DFT results

HSE06 run on an O vacancy near the interface of amorphous HfO2 on amorphous In2O3, 0.7 Å into the amorphous HfO2 from interface 2, at a site bonded to 2 Hf + 2 In (remark: one site in one model; shallow levels aren't counted; a nearby site is lower; a lower state of another sort isn't counted; a lower structure may be missing) finished: Fermi-level-independent charge state in the band gap of amorphous In2O3 = 2 e